Calculated properties

Crystal  Functional  Remark  Result
a single Ge adatom on Rh(110)  transition-state theory on r2SCAN+rVV10 with PBEsol's prefactor  this method missed its lab check on barriers; the slab's magnetism may be an artefact; the prefactor is assumed, and may be tenfold off  rate per path of exchange with a surface atom (25 °C) 0.51 s⁻¹; rate per path of exchange with a surface atom (100 °C) 170 s⁻¹; rate per path of exchange with a surface atom (250 °C) 130000 s⁻¹; rate per path of exchange with a surface atom (400 °C) 5.1e+06 s⁻¹
a single Hf adatom on Mo(211)  transition-state theory on RPBE with r2SCAN+rVV10's prefactor  the same calculation in r2SCAN+rVV10 missed its lab check on barriers; the prefactor is assumed, and may be tenfold off  rate per path of exchange with a surface atom (25 °C) 2.8e-12 s⁻¹; rate per path of exchange with a surface atom (100 °C) 1.7e-07 s⁻¹; rate per path of exchange with a surface atom (250 °C) 0.049 s⁻¹; rate per path of exchange with a surface atom (400 °C) 51 s⁻¹
Zn adatom on Ag(100)  transition-state theory on PBEsol with r2SCAN+rVV10's prefactor  the same calculation in r2SCAN+rVV10 missed its lab check on barriers; the prefactor is assumed, and may be tenfold off  rate per path of exchange with a surface atom (25 °C) 1700 s⁻¹; rate per path of exchange with a surface atom (100 °C) 130000 s⁻¹; rate per path of exchange with a surface atom (250 °C) 1.9e+07 s⁻¹; rate per path of exchange with a surface atom (400 °C) 3e+08 s⁻¹
single Cu adatom on the Al(111) surface whose outermost layer is one-quarter W  transition-state theory on r2SCAN+rVV10  not checked against measurements; the adatom is metastable, as it's lower once it enters or rearranges the surface; the added element's arrangement is assumed; the prefactor is assumed, and may be tenfold off  rate per path of exchange with a surface atom (25 °C) 1.2e+08 s⁻¹; rate per path of exchange with a surface atom (100 °C) 8.5e+08 s⁻¹; rate per path of exchange with a surface atom (250 °C) 7.8e+09 s⁻¹; rate per path of exchange with a surface atom (400 °C) 2.6e+10 s⁻¹
a single Mn adatom on Cu(110) under 3% of biaxial compression  transition-state theory on PBEsol with r2SCAN+rVV10's prefactor  not checked against measurements; the prefactor is assumed, and may be tenfold off  rate per path of exchange with a surface atom (25 °C) 6.4e+09 s⁻¹; rate per path of exchange with a surface atom (100 °C) 2e+10 s⁻¹; rate per path of exchange with a surface atom (250 °C) 7.7e+10 s⁻¹
W adatom (single) on W(110), top layer W_3Mg in composition  transition-state theory on RPBE with r2SCAN+rVV10's prefactor  not checked against measurements; the added element's arrangement is assumed; the prefactor is assumed, and may be tenfold off  rate per path of exchange with a surface atom (25 °C) 4.7e-27 s⁻¹; rate per path of exchange with a surface atom (100 °C) 3.4e-19 s⁻¹; rate per path of exchange with a surface atom (250 °C) 3.1e-10 s⁻¹; rate per path of exchange with a surface atom (400 °C) 2.9e-05 s⁻¹
In adatom on Pt(100)  transition-state theory on PBEsol with r2SCAN+rVV10's prefactor  the same calculation in r2SCAN+rVV10 missed its lab check on barriers; the prefactor is assumed, and may be tenfold off  rate per path of exchange with a surface atom (25 °C) 0.75 s⁻¹; rate per path of exchange with a surface atom (100 °C) 270 s⁻¹; rate per path of exchange with a surface atom (250 °C) 230000 s⁻¹; rate per path of exchange with a surface atom (400 °C) 9.7e+06 s⁻¹